First-principles data

cubic NaLuPd<sub>6</sub>O<sub>8</sub> (#200), neutral Na-on-Pd antisite (Na<sub>Pd</sub>), 32-atom supercell / mBEEF (remark: doubtful) / net spin moment of the cell 0.012 μB / largest spin moment on one atom 0.004 μB
tetragonal KLaTi<sub>2</sub>O<sub>6</sub> (#123), N incorporated on the O sublattice (N<sub>O</sub>) (site 2 of 3), dopant: N, 4.17% / r2SCAN / net spin moment of the cell 1 μB / largest spin moment on one atom 0.494 μB
trigonal ordered In<sub>0.875</sub>Al<sub>0.125</sub>As<sub>0.375</sub>Sb<sub>0.625</sub> (#156), Sn incorporated on the Al sublattice (Sn<sub>Al</sub>), sublattice concentration 1/4 / SOGGA (remark: doubtful: the moment doesn't fit the electron count, so bands are partly filled on this k-mesh) / net spin moment of the cell 0.693 μB / largest spin moment on one atom 0.118 μB
Ba2Hf3O8 (C2/m), P substituting for O (site 1 of 3), 1 in 16 / mBJ / net spin moment of the cell 1 μB / largest spin moment on one atom 0.396 μB